Calculated properties

Within ωB97X-D3(BJ), the gas-phase protolysis Ir(EtCp)(CO)2 + N2H4 → Ir(NH2NH)(CO)2 + EtCpH (EtCpH: 1-ethylcyclopentadiene) is found to have a d(Ir–N) of the new bond in the first product of 2.03 Å, a Mayer bond order of the new Ir-N bond in the first product of 1.27, a q_Ir (Hirshfeld, product 1) of 0.01 e, a new H–C bond length in the second product of 1.11 Å and a BO_Mayer(H–C) of the new bond in product 2 of 0.92.
The reaction Si(OEt)4 → Si(OEt)3* + OEt* (dissociative adsorption) on clean Si(100) p(2×2) with buckled dimers (slab area 1.18 nm² per cell) was studied in RPBE//r2SCAN+rVV10 (remark: not checked against measurements), where its energy change on reactant adsorption (adsorbed minus separated) equals 0.22 eV, its reaction energy relative to the separated reactants equals -0.65 eV and its reaction energy from the separated reactants to the product, at the best site found equals -0.74 eV.
Within ωB97M-V//ωB97X-D3(BJ), SnCl2 + GeH3 → SnCl + GeH3Cl (abstraction, gas phase) is found to have a quantum tunnelling correction factor at 100 °C from the Eckart model for the highest transition state of 1, a quantum tunnelling correction factor at 200 °C from the Eckart model for the highest transition state of 1, a quantum tunnelling correction factor at 300 °C from the Eckart model for the highest transition state of 1 and a quantum tunnelling correction factor at 400 °C from the Eckart model for the highest transition state of 1.
Within HISS, a Va_In-Ga_In pair in bixbyite indium(III) oxide in #206 (at In sites with 6 O neighbors (average 2.19 Å) and 6 O neighbors (average 2.19 Å), spin moment 0 μB in the -1 charge state and 1 μB in the -2 charge state, with the -1 charge state in a metastable structure) (remark: a lower electronic state was found; one charge is never the lowest (negative U); one vibration describes it poorly; such barriers missed their lab check, and real ones can be far lower) is found to have a classical electron trapping barrier from configuration-coordinate potential energy curves, defect charge -1 before capture of 1.01 eV.
the first transition state in the aqueous cleavage of the In-O bond of In(OH)2(H2O)-OIn(OH)2(H2O) (a cluster model of In2O3) by NH2OH (by its O) (3 further explicit waters, etchant at 1 mol/L, a path on which the metal first binds the new group; at this point: In-N forms) was studied in ωB97M-V/SMD//B3LYP-D4, where its In–O(leaving group) Wiberg bond index equals 0.37, its central In atomic charge (IAO) equals 1.56 e, its intrinsic atomic orbital (IAO) charge of the departing oxygen equals -0.90 e and its Wiberg bond order of the In–N bond being formed equals 0.10.
The band of the bend of SiH bonded to three Ge (2 modes per cell) at the reacting site before the step Si-H* + HfCl4 → Si-HfCl3* + HCl on H-saturated Si0.5Ge0.5(100)-(2×1) with one H per dimerized surface atom (supercell cross-section 1.2 nm²) was studied in r2SCAN+rVV10 (remark: not checked against measurements; one random arrangement of the alloy), where its IR intensity per cell with the field normal to the surface equals 0.3 km/mol.
An O atom (bonded to 1 In and 3 Zn; 2.98 Å from the defect) at an O vacancy holding one H (charge +1; as H on metal; the missing O was bonded to 1 In and 2 Zn; nearest metals Zn at 1.9 Å, In at 1.9 Å, Zn at 2.4 Å, In at 3.4 Å and In at 3.5 Å) in amorphous InZnO_x (In/Zn = 2/1) was studied in DFT-r2SCAN (remark: not checked against measurements; a learned potential made the glass; without the cell's charged background, about 0.2 eV higher per unit of positive charge; with the core hole its sign may differ), where its O 1s binding energy shift without final-state effects, relative to the O average in the defect-free film equals 0.61 eV and its initial-state contribution to the O 1s binding energy shift, referenced to the same atom with no defect present equals 0.10 eV.
Ta on Zr's site next to a vacancy of O in monoclinic ZrO2 in P21/c (in its lowest form at each charge) was studied in DFT-r2SCAN (remark: not checked against measurements), where its lowest principal elastic dipole moment at charge -1 and E_F = E_v (positive sign: defect expands the lattice) equals -7.9 eV, its P_2 (principal elastic dipole components ordered P_1 ≤ P_2 ≤ P_3, positive = expansive), q = -1, E_F = E_VBM equals -5.0 eV and its largest eigenvalue of the defect force-dipole tensor at charge -1, with the Fermi level at the valence band edge (positive when the defect expands the lattice) equals -0.7 eV.